Relaxed structures from a DFT study of the reaction GaCl(g) → GaCl* (adsorption of a growth species) on H-covered InN(000-1)

They can include metastable forms and reference structures, such as a clean host or a free molecule. Learned potentials proposed many of the starting structures, and made any amorphous part.

A slab (ClGaH27In48N51), relaxed in r2SCAN+rVV10 with the first 45 atoms held:
128
Lattice="12.2549 0 0 -6.1275 10.6131 0 0 0 27.5" pbc="T T F"
H 3.659 0.852 6
H 9.687 2.743 6
H -1.092 3.481 6
H -2.468 4.389 6
H 3.56 6.281 6
H 5.036 7.019 6
H 3.659 7.927 6
H -2.567 9.818 6
H -1.092 10.556 6
N 4.085 0 6.337
N -2.042 3.538 6.337
N 4.085 7.075 6.337
H 10.213 0 6.707
H 1.021 1.769 6.707
H 7.149 1.769 6.707
H 4.085 3.538 6.707
H 1.021 5.307 6.707
H 7.149 5.307 6.707
H -2.043 7.075 6.707
H -5.106 8.844 6.707
H 1.021 8.844 6.707
In 4.085 0 8.457
In 10.213 0 8.457
In 1.021 1.769 8.457
In 7.149 1.769 8.457
In -2.042 3.538 8.457
In 4.085 3.538 8.457
In 1.021 5.307 8.457
In 7.149 5.307 8.457
In -2.043 7.075 8.457
In 4.085 7.075 8.457
In -5.106 8.844 8.457
In 1.021 8.844 8.457
N 2.042 0 9.145
N 8.17 0 9.145
N -1.021 1.769 9.145
N 5.106 1.769 9.145
N 2.042 3.538 9.145
N 8.17 3.538 9.145
N -1.021 5.307 9.145
N 5.106 5.307 9.145
N -4.085 7.075 9.145
N 2.042 7.075 9.145
N -1.021 8.844 9.145
N 5.106 8.844 9.145
In 2.052 -0.001 11.307
In 8.168 0.002 11.291
In -1.024 1.774 11.304
In 5.104 1.762 11.31
In 2.045 3.538 11.289
In 8.172 3.538 11.305
In -1.024 5.302 11.304
In 5.104 5.314 11.31
In 2.052 7.077 11.307
In 8.168 7.073 11.291
In 5.103 8.836 11.307
In -1.025 8.852 11.307
N 4.085 0 12.029
N 10.214 0.001 11.997
N 1.02 1.769 11.998
N 7.15 1.771 12.008
N 4.086 3.538 11.999
N 10.211 3.538 12.015
N 1.02 5.307 11.998
N 7.15 5.305 12.008
N -2.041 7.075 11.997
N 4.085 7.076 12.029
N -5.106 8.845 11.998
N 1.021 8.844 11.998
In 1.025 1.762 14.147
In 1.024 5.314 14.147
In -2.037 7.082 14.147
In 4.09 10.607 14.147
In 4.086 0.001 14.195
In 7.145 1.78 14.165
In 4.099 3.538 14.153
In 10.199 3.538 14.167
In 7.145 5.296 14.165
In 4.086 7.075 14.194
In 1.015 8.834 14.151
In -5.112 8.855 14.151
N 2.029 0.002 14.872
N -1.021 1.768 14.86
N 5.111 1.779 14.874
N 2.043 3.538 14.866
N 8.17 3.538 14.899
N -1.021 5.307 14.86
N 5.111 5.297 14.874
N -4.083 7.079 14.862
N 2.029 7.074 14.872
N -1.015 8.831 14.874
N 5.112 8.857 14.874
N 2.044 10.609 14.862
In 5.067 1.7 17.048
In -1.027 1.796 16.996
In 2.057 3.538 16.999
In -1.028 5.28 16.996
In 5.067 5.376 17.047
In -4.088 7.084 16.995
In 2.124 7.078 17.042
In 5.07 8.776 17.044
In -1.057 8.913 17.044
In -4.004 10.611 17.042
In 2.04 10.604 16.995
In 8.197 3.538 17.074
N 7.143 1.753 17.643
N 7.143 5.323 17.643
N 10.219 0.008 17.663
N 1.023 1.767 17.658
N -2.024 3.538 17.746
N 4.096 3.538 17.67
N 1.023 5.309 17.658
N -2.036 7.068 17.663
N 4.084 7.079 17.73
N 1.018 8.834 17.669
N -5.109 8.855 17.669
N -2.044 10.609 17.73
H 10.207 0.019 18.685
H 1.006 1.793 18.68
H 7.175 1.794 18.665
H 4.088 3.539 18.692
H 1.007 5.283 18.68
H 7.175 5.282 18.664
H -2.049 7.057 18.685
H -5.099 8.834 18.691
H 1.029 8.854 18.69
Ga -1.743 3.532 19.728
Cl 8.201 3.542 20.281

A slab (ClGaH27In48N51), relaxed in r2SCAN+rVV10 with the first 45 atoms held:
128
Lattice="12.2549 0 0 -6.1275 10.6131 0 0 0 27.5" pbc="T T F"
H 3.659 0.852 6
H 9.687 2.743 6
H -1.092 3.481 6
H -2.468 4.389 6
H 3.56 6.281 6
H 5.036 7.019 6
H 3.659 7.927 6
H -2.567 9.818 6
H -1.092 10.556 6
N 4.085 0 6.337
N -2.042 3.538 6.337
N 4.085 7.075 6.337
H 10.213 0 6.707
H 1.021 1.769 6.707
H 7.149 1.769 6.707
H 4.085 3.538 6.707
H 1.021 5.307 6.707
H 7.149 5.307 6.707
H -2.043 7.075 6.707
H -5.106 8.844 6.707
H 1.021 8.844 6.707
In 4.085 0 8.457
In 10.213 0 8.457
In 1.021 1.769 8.457
In 7.149 1.769 8.457
In -2.042 3.538 8.457
In 4.085 3.538 8.457
In 1.021 5.307 8.457
In 7.149 5.307 8.457
In -2.043 7.075 8.457
In 4.085 7.075 8.457
In -5.106 8.844 8.457
In 1.021 8.844 8.457
N 2.042 0 9.145
N 8.17 0 9.145
N -1.021 1.769 9.145
N 5.106 1.769 9.145
N 2.042 3.538 9.145
N 8.17 3.538 9.145
N -1.021 5.307 9.145
N 5.106 5.307 9.145
N -4.085 7.075 9.145
N 2.042 7.075 9.145
N -1.021 8.844 9.145
N 5.106 8.844 9.145
In 2.051 0 11.309
In 8.17 0.001 11.289
In -1.025 1.777 11.309
In 5.103 1.761 11.309
In 2.043 3.537 11.289
In 8.179 3.538 11.309
In -1.028 5.3 11.308
In 5.106 5.31 11.304
In -4.085 7.076 11.292
In 2.046 7.076 11.304
In 5.106 8.842 11.304
In -1.028 8.852 11.308
N 4.085 0.001 12.031
N 10.214 -0.001 12
N 1.021 1.769 12
N 7.149 1.769 12
N -2.042 3.538 12.031
N 4.086 3.539 12
N 1.021 5.307 11.998
N 7.148 5.306 12.003
N -2.042 7.076 12.001
N 4.085 7.076 12.009
N -5.107 8.846 12.003
N 1.021 8.844 11.998
In 1.01 5.306 14.148
In 1.01 8.845 14.148
In 4.085 0.001 14.198
In 10.22 0.002 14.152
In 1.018 1.758 14.154
In 7.145 1.781 14.154
In -2.043 3.537 14.198
In 4.092 3.536 14.152
In 7.151 5.299 14.157
In -2.032 7.076 14.156
In 4.086 7.075 14.159
In -5.104 8.852 14.156
N 2.031 0.001 14.877
N 8.17 0 14.867
N 5.113 1.784 14.874
N 11.241 1.754 14.874
N 2.043 3.538 14.868
N 8.159 3.537 14.877
N -1.014 5.317 14.878
N 5.104 5.308 14.87
N -4.083 7.076 14.864
N 2.038 7.075 14.853
N -1.014 8.834 14.878
N 5.104 8.843 14.87
In 8.17 0.003 17
In 5.074 1.707 17.044
In -1.053 1.831 17.043
In 2.042 3.535 17
In 5.103 5.349 17.017
In -4.086 7.076 17.005
In 2.058 7.076 16.99
In 5.102 8.802 17.017
In 2.125 0.005 17.051
In 8.253 3.533 17.051
In -1.068 5.238 17.05
In -1.068 8.914 17.05
N 7.154 5.293 17.64
N -5.101 8.858 17.641
N 4.091 0.01 17.731
N 1.022 1.768 17.673
N 7.149 1.771 17.673
N -2.036 3.528 17.73
N 4.093 3.551 17.667
N 1.018 5.311 17.659
N -2.038 7.076 17.671
N 4.059 7.076 17.745
N 1.018 8.84 17.658
N 4.093 10.6 17.667
H 1.028 1.782 18.694
H 7.156 1.756 18.694
H 4.085 3.553 18.689
H 1.047 5.329 18.681
H 7.12 5.375 18.66
H -2.068 7.076 18.693
H 1.048 8.822 18.68
H 7.121 8.776 18.661
H 4.085 10.599 18.689
Ga 3.812 7.083 19.735
Cl 6.112 7.07 20.289

A slab (ClGaH27In48N51), relaxed in r2SCAN+rVV10 with the first 45 atoms held:
128
Lattice="12.2549 0 0 -6.1275 10.6131 0 0 0 27.5" pbc="T T F"
H 3.659 0.852 6
H 9.687 2.743 6
H -1.092 3.481 6
H -2.468 4.389 6
H 3.56 6.281 6
H 5.036 7.019 6
H 3.659 7.927 6
H -2.567 9.818 6
H -1.092 10.556 6
N 4.085 0 6.337
N -2.042 3.538 6.337
N 4.085 7.075 6.337
H 10.213 0 6.707
H 1.021 1.769 6.707
H 7.149 1.769 6.707
H 4.085 3.538 6.707
H 1.021 5.307 6.707
H 7.149 5.307 6.707
H -2.043 7.075 6.707
H -5.106 8.844 6.707
H 1.021 8.844 6.707
In 4.085 0 8.457
In 10.213 0 8.457
In 1.021 1.769 8.457
In 7.149 1.769 8.457
In -2.042 3.538 8.457
In 4.085 3.538 8.457
In 1.021 5.307 8.457
In 7.149 5.307 8.457
In -2.043 7.075 8.457
In 4.085 7.075 8.457
In -5.106 8.844 8.457
In 1.021 8.844 8.457
N 2.042 0 9.145
N 8.17 0 9.145
N -1.021 1.769 9.145
N 5.106 1.769 9.145
N 2.042 3.538 9.145
N 8.17 3.538 9.145
N -1.021 5.307 9.145
N 5.106 5.307 9.145
N -4.085 7.075 9.145
N 2.042 7.075 9.145
N -1.021 8.844 9.145
N 5.106 8.844 9.145
In 2.045 0 11.303
In 5.107 1.768 11.303
In 11.227 1.777 11.305
In 2.038 3.547 11.281
In 8.186 3.543 11.299
In -1.022 5.309 11.312
In 5.104 5.317 11.305
In -4.075 7.069 11.289
In 2.042 7.079 11.312
In -1.021 8.846 11.301
In 5.096 8.834 11.299
In 2.044 10.603 11.289
N 4.086 0 12.011
N 1.022 1.776 12
N 7.159 1.771 11.986
N -2.037 3.544 12.037
N 4.08 3.541 12
N 1.021 5.308 12.029
N 7.15 5.303 12.012
N -2.037 7.084 12.037
N 4.079 7.075 12.037
N 1.013 8.845 12.037
N 7.144 8.837 11.986
N 4.089 10.612 12.012
In 1.019 1.786 14.136
In 7.2 1.776 14.121
In 4.07 3.547 14.136
In 7.115 8.802 14.121
In -2.031 3.559 14.191
In 1.01 5.324 14.178
In 7.158 5.28 14.158
In -2.031 7.097 14.192
In 4.059 7.075 14.19
In 0.995 8.845 14.192
In -2.038 10.603 14.151
In 4.102 10.592 14.158
N 5.132 1.783 14.797
N -4.112 10.597 14.797
N -1.002 1.755 14.884
N 2.042 3.535 14.95
N 8.178 3.53 14.915
N -1.017 5.331 14.923
N 5.107 5.282 14.884
N 2.017 7.084 14.923
N 8.164 7.064 14.899
N 5.106 8.833 14.915
N 2.053 10.612 14.9
N -1.04 8.875 14.989
In 5.248 1.764 16.884
In -4.149 10.488 16.884
In 11.174 1.837 17.012
In 5.084 5.4 17.01
In 8.167 7.023 17.026
In 2.092 10.593 17.026
In 8.307 3.531 17.078
In 1.995 3.621 17.067
In -1.064 5.279 17.085
In 2.09 7.101 17.084
In 5.045 8.727 17.078
In -1.084 8.958 17.149
N 3.98 0.182 17.715
N 7.211 1.76 17.712
N 7.125 5.245 17.717
N 7.128 8.786 17.711
N 4.153 10.607 17.716
N -1.974 3.533 17.81
N 0.995 5.357 17.771
N 4.058 7.017 17.811
N -2.056 7.115 17.756
N 0.997 8.879 17.757
N 1.368 1.705 18.01
N 3.963 3.201 18.014
H 10.254 0.019 18.739
H 7.143 1.749 18.732
H 7.116 5.281 18.74
H -5.083 8.839 18.731
H 0.748 1.713 18.827
H 4.266 3.748 18.826
H 1.003 5.342 18.793
H -2.091 7.076 18.778
H 1.049 8.89 18.779
Ga 3.21 1.515 18.874
Cl 3.194 1.546 21.033
